Computed values

Q: What does DFT (r2SCAN) give for BaIr2Sn2 in I4/mmm, tetragonal?
A: The states at Fermi level with spin-orbit coupling is 0.77 per eV per atom.

Q: What does DFT (r2SCAN) give for Ca2NiAl3 in P6_3/mmc, hexagonal (remark: metallic, and in good metals electrons carry most of the heat)?
A: The bulk over shear modulus is 1.47, the longitudinal sound speed is 6.48 km/s, the transverse sound speed is 3.87 km/s, the mean sound speed is 4.28 km/s, the Debye temperature is 475 K and the minimum lattice thermal conductivity is 1.1 W/(m K).